crystal  symmetry  case  measured  theory  remark  result
LuYO3  P3m1, No. 156  +2% biaxial (0001) strain at constant perpendicular cell length  -  PET-OMat-S (machine-learned potential)  -  energy relative to the unstrained structure 12.43 meV/atom; average in-plane normal stress (+ tensile, − compressive) 7.234 GPa
cubic lead hafnate  -  -  PbHfO3 (orthorhombic perovskite, Pbam): bulk modulus = 142 GPa  GGA-PBEsol  -  K0 180 GPa
YCd4BiO4  P4/mmm  -  -  r²SCAN  -  elastic constant C44 31.09 GPa
CdHgS2  P-4m2, No. 115  +4.5% [110]/[001] shear strain  -  Stillinger-Weber (force field)  without LO-TO splitting  ω_max(Γ) 368 cm-1